Simulation summary

Task: estimate the r2SCAN+U result for MgNb4VO12 (No. 1).
Answer: C11 198 GPa, C12 62.1 GPa, C13 67.1 GPa, C22 192 GPa, C23 88.1 GPa and C33 230 GPa

Task: estimate the DFT (r2SCAN) result for La2Pd4Zn3 (Cmce).
Answer: C11 141 GPa, C12 71.3 GPa, C13 83.9 GPa, C22 137 GPa, C23 82.5 GPa and C33 138 GPa

Task: estimate the DFT (r2SCAN) result for La8ZnSi2 (No. 12).
Answer: PDOS(EF) of lanthanum 5d orbitals per eV per atom of La 1.04, PDOS(EF) of lanthanum 4f orbitals per eV per atom of La 0.12, PDOS(EF) of zinc 3d orbitals per eV per atom of Zn 0.016 and PDOS(EF) of silicon 3p orbitals per eV per atom of Si 0.24

Q: What does DFT (r2SCAN) give for TiNi4Pt3 (I4/mmm)?
A: The magnitude of the Ni quadrupole coupling constant is 5.77 MHz and the highest Ni NQR frequency is 3.08 MHz.

Q: What does DFT (r2SCAN) give for AuCrS4 (No. 10)?
A: The electron occupation of the 5d subshell per gold atom is 9.1, the gold 5d band centre (filled states only, valence band top at zero) is -5.08 eV, the electron occupation of the 3d subshell per chromium atom is 4.7, the chromium 3d band centre (filled states only, valence band top at zero) is -2.67 eV, the electron occupation of the 3p subshell per sulfur atom is 4.5 and the sulfur 3p band centre (filled states only, valence band top at zero) is -3.76 eV.

Q: What does DFT (r2SCAN) give for La3YbO4Se3 (No. 38)?
A: The electron occupation of the 5d subshell per lanthanum atom is 1.3, the lanthanum 5d band centre (filled states only, valence band top at zero) is -3.03 eV, the electron occupation of the 4f subshell per lanthanum atom is 0.2, the lanthanum 4f band centre (filled states only, valence band top at zero) is -2.19 eV, the electron occupation of the 5d subshell per ytterbium atom is 1.3 and the ytterbium 5d band centre (filled states only, valence band top at zero) is -3.00 eV.

Task: estimate the DFT (r2SCAN) result for LaAu2Ga2Sn (P-3m1).
Answer: imaginary part of the interband dielectric function at 3 eV 11 and imaginary part of the interband dielectric function at 5 eV 6.5

Task: estimate the DFT (r2SCAN) result for RbLaSi(CN2)4 (No. 82).
Answer: calculated direct-gap volume deformation potential aV -6.58 eV and bulk modulus B 19.9 GPa

Task: estimate the DFT (r2SCAN) result for CsY(SeO3)2 (Pa-3).
Answer: E above hull 0.0 meV per atom, cohesive energy (E_coh) 4.62 eV per atom and ρ_calc 4.55 g/cm^3

Task: estimate the DFT (r2SCAN) result for MgIr3Ga2 (No. 123).
Answer: Drude plasma energy ħΩ_p 5.89 eV, root-mean-square Fermi velocity 10.7 ×10⁵ m/s, ρλ 15.5 ×10⁻¹⁶ Ω m², minimum plasma frequency 5.18 eV, max. plasma freq. 6.22 eV and product of resistivity and electron mean free path along the most favourable axis 13.7 ×10⁻¹⁶ Ω m²

Q: What does DFT (r2SCAN) give for Y4Cu2Ga5 (P2/m)?
A: The PDOS(EF) of yttrium 4d orbitals per eV per atom of Y is 0.97, the PDOS(EF) of copper 3d orbitals per eV per atom of Cu is 0.10, the PDOS(EF) of gallium 4s orbitals per eV per atom of Ga is 0.036 and the PDOS(EF) of gallium 4p orbitals per eV per atom of Ga is 0.44.

Q: What does DFT (r2SCAN) give for Ca2MgCu4 (No. 140)?
A: The Ca-site Vzz is -2.92 ×10²¹ V/m², the (Vxx − Vyy)/Vzz at the Ca site is 0.74, the magnitude of the Ca quadrupole coupling constant is 2.88 MHz, the highest Ca NQR frequency is 0.580 MHz, the Mg-site Vzz is 2.07 ×10²¹ V/m² and the (Vxx − Vyy)/Vzz at the Mg site is 0.00.

Q: What does DFT (r2SCAN) give for Ba2Sn (Pnma)?
A: The average Bader volume of Ba is 34.7 Å^3 and the average Bader volume of Sn is 63.9 Å^3.

Q: What does DFT (r2SCAN) give for Zr3AuP (Cmcm)?
A: The imaginary part of the interband dielectric function at 3 eV is 9.5 and the imaginary part of the interband dielectric function at 5 eV is 8.2.

Task: estimate the DFT (r2SCAN) result for Hf5RhSb2 (I4/mcm).
Answer: μ_Rh 0.08 μ_B

Task: estimate the DFT (r2SCAN) result for La2Rh3PdAs4 (P-4m2).
Answer: Rh–As nearest-neighbor distance 2.46 Å, Pd–As nearest-neighbor distance 2.57 Å and La–As nearest-neighbor distance 3.26 Å

Q: What does r2SCAN+rVV10 give for CsSrHoCl6 (No. 149)?
A: The electron effective mass mn* (density of states) is 8.0 m_0, the 300 K effective density of conduction-band states NC is 5.6e+20 cm^-3, the E_CB2 − E_CB1 is 0.01 eV, the effective mass (holes) is 12 m_0, the hole DOS effective mass is 11 m_0 and the NV (300 K) is 9.5e+20 cm^-3.

Task: estimate the DFT (r2SCAN) result for LiLa2SbO6 (P21/c).
Answer: compression modulus 98 GPa

Task: estimate the DFT (r2SCAN) result for Rb2Cd2O3 (P21/c).
Answer: valence-band separation Ev1 − Ev2 0.02 eV

Q: What does r2SCAN+U give for NiZrF6 (R-3)?
A: The V/N is 14.4 Å^3/atom.

Task: estimate the DFT (r2SCAN) result for TmNiB4 (No. 55).
Answer: smallest boron–boron separation d_min 1.71 Å, Ni–B nearest-neighbor distance 2.20 Å and Tm–B nearest-neighbor distance 2.55 Å

Q: What does DFT (r2SCAN) give for AlTaO4 (No. 12)?
A: The electron occupation of the 3p subshell per aluminum atom is 0.6, the aluminum 3p band centre (filled states only, valence band top at zero) is -3.65 eV, the electron occupation of the 5d subshell per tantalum atom is 2.3, the tantalum 5d band centre (filled states only, valence band top at zero) is -3.50 eV, the electron occupation of the 2p subshell per oxygen atom is 5.0 and the oxygen 2p band centre (filled states only, valence band top at zero) is -2.33 eV.

Q: What does DFT (r2SCAN) give for Cr2FeB2 (No. 127) (remark: metallic, and in good metals electrons carry most of the heat)?
A: The ratio of bulk modulus to shear modulus is 1.34, the longitudinal sound velocity is 9.06 km/s, the sound velocity vT (shear mode) is 5.55 km/s, the average elastic wave velocity vm is 6.12 km/s, the Debye temperature θD is 883 K and the theoretical minimum κL is 2.6 W/(m·K).

Task: estimate the DFT (r2SCAN) result for Pd6CuAl2 (P42/mnm).
Answer: unscreened Drude plasma energy 5.48 eV, minimum unscreened plasma energy over polarizations 5.25 eV, plasmonic quality factor −ε1/ε2 at 633 nm 0.43, solar absorptance at zero transmittance 34 %, luminous transmittance of a 10 nm thick film 27 % and bandwidth of hyperbolic dispersion 0.00 eV